When WNiRhPt (I-4m2) is calculated with r2SCAN, the elastic constant C11 is 406 GPa, the elastic constant C12 is 250 GPa, the elastic constant C13 is 236 GPa, the elastic constant C33 is 453 GPa, the elastic constant C44 is 164 GPa and the elastic constant C66 is 210 GPa.
We ran r2SCAN+rVV10 on rhombohedral La1 Se2 Sr1 (R-3m) and found that its ρλ figure of merit along the worst transport axis is 25.5 ×10⁻¹⁶ Ω m².
When Ca2TiIr3 (P63/mmc) is calculated with r2SCAN, the L* is 79, the redness (a*) is 1, the CIELAB b* is 5 and the chroma C* is 5.
We ran r2SCAN+U on monoclinic O8 V3 Zn2 (C2/m) and found that its electric field gradient V_zz at Zn is 2.28 ×10²¹ V/m², its EFG asymmetry parameter η at the Zn site is 0.43, its magnitude of e²qQ/h at the Zn site is 6.72 MHz and its max. NQR freq. (Zn) is 1.95 MHz.
We ran r2SCAN on tetragonal Ag2 Ba1 Eu1 F2 Se2 (P4mm) and found that its g(E_F) is 0.15 per eV per atom.
When monoclinic S5 Sb1 Y5 (C2/m) is calculated with r2SCAN+rVV10, the interband contribution to ε_2 at 3 eV is 3.1 and the interband contribution to ε_2 at 5 eV is 7.1.
When SrMg2Ge2 (I4/mmm) is calculated with r2SCAN, the magnitude of e²qQ/h at the Mg site is 1.19 MHz, the max. NQR freq. (Mg) is 0.356 MHz, the electric field gradient V_zz at Ge is 11.1 ×10²¹ V/m², the EFG asymmetry parameter η at the Ge site is 0.00, the magnitude of e²qQ/h at the Ge site is 52.8 MHz and the max. NQR freq. (Ge) is 8.80 MHz.
We ran r2SCAN on tetragonal Nb2 Ru1 Si2 (P4/mbm) and found that its L* is 77, its redness (a*) is 1, its CIELAB b* is -2 and its chroma C* is 2.
We ran r2SCAN on monoclinic Au2 Co1 La8 (C2/m) and found that its mean Bader basin volume V_Bader of La is 32.9 Å³, its mean Bader basin volume V_Bader of Co is 25.5 Å³ and its mean Bader basin volume V_Bader of Au is 35.0 Å³.
We ran r2SCAN on tetragonal Al3 Ni4 Ti1 (P4/mmm) and found that its V/N is 12 Å^3/atom.
We ran r2SCAN+rVV10 on monoclinic Al2 K2 Pu1 Sb4 (C2/m) and found that its ⟨q_Bader⟩(K) is 0.78 e, its ⟨q_Bader⟩(Pu) is 1.38 e, its ⟨q_Bader⟩(Al) is 1.63 e and its ⟨q_Bader⟩(Sb) is -1.55 e.
We ran r2SCAN on triclinic O14 S2 Te2 Yb2 Zn1 (P-1) and found that its V/N is 14 Å^3/atom.